First-principles data

| Formula | Symmetry | Method | Mean electron effective mass [m_e] |
|---|---|---|---|
| CeSeBr | P2_1/c | r2SCAN+rVV10 | 37.00 |
| Ba2AuScO6 | R-3m | r2SCAN | 31.00 |
| Cs2NbBr2Cl4 | I4/mmm | r2SCAN+rVV10 | 3.10 |
| C19H16F4O | P-1 | r2SCAN+rVV10 | 7.40 |